optPBE-vdW predicts that Ta$_{2}$WV$_{2}$C$_{5}$ [P3m1, #156] has a density of electronic states g(E) within roughly 0.2 eV on either side of the Fermi level of 0.829 states/eV per atom.

HSE06 predicts that InGaS2Se [Cm] (+2.25% biaxial strain in the (001) plane, other dimensions held) has a calculated VBM–CBM gap of 1.35 eV.